DFT results

r2SCAN gives InPt9Mg2 (P4/mmm) a mean Bader charge (Mg) of 1.66 e, a mean Bader charge (Pt) of -0.50 e and a mean Bader charge (In) of 1.14 e.
r2SCAN+rVV10 predicts that Ra2Te3 (P-1) has a mean Bader charge (Ra) of 1.45 e and a mean Bader charge (Te) of -0.97 e.
r2SCAN predicts that Ni3MnZrSc (R3m) has a mean Bader charge (Sc) of 1.48 e, a mean Bader charge (Zr) of 1.35 e, a mean Bader charge (Mn) of -0.09 e and a mean Bader charge (Ni) of -0.91 e.
r2SCAN gives Gd2FeCoSi2 (P-4m2) a mean Bader charge (Gd) of 1.33 e, a mean Bader charge (Fe) of -0.37 e, a mean Bader charge (Co) of -0.54 e and a mean Bader charge (Si) of -0.88 e.
r2SCAN+U gives MnTeO4 (P2/c) a mean Bader charge (Mn) of 1.63 e, a mean Bader charge (Te) of 3.36 e and a mean Bader charge (O) of -1.25 e.
r2SCAN gives Rh5Ba2Ge4 (Fmmm) a mean Bader charge (Ba) of 1.29 e, a mean Bader charge (Rh) of -0.61 e and a mean Bader charge (Ge) of 0.11 e.
r2SCAN+rVV10 gives CuC8H16S4I (I4) a mean Bader charge (Cu) of 0.49 e, a mean Bader charge (C) of -0.10 e, a mean Bader charge (H) of 0.07 e, a mean Bader charge (S) of -0.04 e and a mean Bader charge (I) of -0.61 e.
r2SCAN gives LaVO2(IO3)4·H2O (P21) a mean Bader charge (La) of 2.35 e, a mean Bader charge (V) of 2.29 e, a mean Bader charge (H) of 0.63 e, a mean Bader charge (I) of 2.72 e and a mean Bader charge (O) of -1.12 e.
r2SCAN+rVV10 predicts that NaSbBr2Cl4 (P42/m) has a mean Bader charge (Na) of 0.89 e, a mean Bader charge (Sb) of 2.18 e, a mean Bader charge (Br) of -0.44 e and a mean Bader charge (Cl) of -0.55 e.
r2SCAN+U predicts that Ba2NpCmO6 (C2/m) has a mean Bader charge (Ba) of 1.57 e, a mean Bader charge (Np) of 2.63 e, a mean Bader charge (Cm) of 2.09 e and a mean Bader charge (O) of -1.31 e.
r2SCAN predicts that Na5Ti2Si2O9(PO4) (P-1) has a mean Bader charge (Na) of 0.89 e, a mean Bader charge (Ti) of 2.39 e, a mean Bader charge (Si) of 3.32 e, a mean Bader charge (P) of 3.86 e and a mean Bader charge (O) of -1.52 e.
r2SCAN gives Mo4V2Nb5 (C2/m) a mean Bader charge (Nb) of 0.20 e, a mean Bader charge (V) of 0.46 e and a mean Bader charge (Mo) of -0.48 e.